DFT results

- 4H-carborundum, (B_C + O_i) complex, 4H polytype, charge +2, spin 1/2, on the quasi-cubic site of C, about Cs symmetry, nucleus: Si with 4 C at 1.85 to 1.89 Å, 4.46 Å from the atom with the most spin, mean of 2 alike: HSE06 (remark: the isotropic part lacks core polarization) isotropic ²⁹Si hyperfine coupling a -5.73 MHz, axial ²⁹Si hyperfine coupling b (A∥ = a + 2b) -2.26 MHz
- alpha-quartz SiO2 [P3221], interstitial O next to interstitial O, charge +1, spin 1/2, about C2 symmetry, nucleus: Si with 4 O at 1.60 to 1.62 Å, 3.59 Å from the atom with the most spin, mean of 2 alike: PBEsol on HSE06 geometries (remark: the isotropic part lacks core polarization) isotropic ²⁹Si hyperfine coupling a 0.36 MHz, axial ²⁹Si hyperfine coupling b (A∥ = a + 2b) -0.31 MHz
- elemental silicon, (Sn_Si + Fe_i) complex, charge +1, spin 3/2, about C2v symmetry, nucleus: Si with 4 Si at 2.35 to 2.36 Å, 4.77 Å from the atom with the most spin, mean of 2 alike: PBEsol on HSE06 geometries (remark: the isotropic part lacks core polarization) isotropic ²⁹Si hyperfine coupling a 2.58 MHz, axial ²⁹Si hyperfine coupling b (A∥ = a + 2b) -0.20 MHz
- β-trisilicon tetranitride, N_i, charge +2, spin 1/2, about Cs symmetry, nucleus: Si with 4 N at 1.67 to 1.74 Å, 1.74 Å from the atom with the most spin: r2SCAN on HSE06 geometries (remark: the isotropic part lacks core polarization) isotropic ²⁹Si hyperfine coupling a 6.33 MHz, axial ²⁹Si hyperfine coupling b (A∥ = a + 2b) -0.58 MHz
- disilicon dinitride oxide [Cmc21], (F_O + H_i) complex, charge -1, spin 1/2, about Cs symmetry, nucleus: Si with 1 H at 1.76 Å, 3 N at 1.79 to 1.81 Å, 1 F at 1.90 Å and 1 Si at 2.47 Å, with the most spin, mean of 2 alike: PBEsol on HSE06 geometries (remark: this charge is never the stable one; the isotropic part lacks core polarization) isotropic ²⁹Si hyperfine coupling a -281 MHz, axial ²⁹Si hyperfine coupling b (A∥ = a + 2b) -22.0 MHz